DFT results

Crystal, Symmetry, Case, Functional, Remark, Result
Au8Zn2Cd, C2/m, -, PBEsol, -, N(E) within ~0.4 eV of E_F 0.261 states/eV per atom
HgCu2SbS4, I-42m, -, HSE06, -, N(E) within ~0.2 eV of E_F 0.337 states/eV per atom
cubic inverse perovskite Sr3SiO, -, -, MACE-MPA-0 (machine-learned potential), -, frequency of the lowest Γ-point optical mode (negative values denote imaginary frequencies) 61.00 cm-1
SrPdAs, P-6m2, -, AM05, "doubtful: the average over energy may be far from the value at the Fermi level itself, and can even change the other way", N(E) within ~0.2 eV of E_F 0.527 states/eV per atom
TiAgF6, P-1, -, optB88-vdW, -, highest spin magnetic moment among all atomic sites 0.598 μB
ordered Sn0.4Ge0.6Se, Immm, "(001) in-plane biaxial strain of +3%, no out-of-plane cell relaxation", PET-MAD-S 1.6 (machine-learned potential), -, strain energy 16.68 meV/atom; average in-plane stress (tensile positive) 3.448 GPa
Co4Si, I4/m, "two-up, one-down spin sequence", LDA (VWN), doubtful, magnetic moment per atom 0.00 μB/atom
SrSc2TiO6, P4/mmm, -, PBEsol+DMFT, -, largest persistent d-electron local moment in the paramagnet 0.000 μB; maximum equal-time d-shell moment 1.188 μB
CsAlAsH, P3m1, "(0001) in-plane biaxial strain of +2.4%, no out-of-plane cell relaxation", HSE06, -, calculated minimum direct band gap 2.360 eV; directionally averaged hole effective mass (harmonic mean) 1.074 m_0; strain energy 8.802 meV/atom; average in-plane stress (tensile positive) 2.245 GPa
MgGa2GeO6, R3, cell parameters taken from MgGa2SnO6, HSE06, -, calculated minimum direct band gap 4.259 eV; median photon energy of the optical transitions 11.26 eV
Nb4Mn3Fe, Pmmm, -1.6% biaxial strain in the (010) plane, PBEsol, -, magnetic moment per atom 0.08 μB/atom
ordered NbCoSi0.5Ge0.5, P-4m2, -, LDA, -, calculated minimum direct band gap 1.186 eV
YSc3InN5, Imm2, -, PBEsol, -, calculated E_gap 0.47 eV
Ge2AlTaO6, R-3, "R-3 ordered phase, 0% dissimilar pairs", MACE-MPA-0 (machine-learned potential), doubtful: it includes the strain energy of another functional's geometry, ΔE vs. R3 order 159.1 meV/atom
ordered Si0.5Ge0.5, Pnnm, -, PBEsol, -, modulus of rigidity (Hill average) 56.12 GPa; isotropic Young's modulus in the Voigt–Reuss–Hill (VRH) scheme 137.1 GPa; Hill-averaged Poisson ratio 0.221; empirically predicted hardness H_V 8.475 GPa; longitudinal acoustic velocity (polycrystalline average) 6.340 km s⁻¹
CoPtPd2Si5, P3m1, -, RPA@r²SCAN, -, ΔH_f -0.20 eV per atom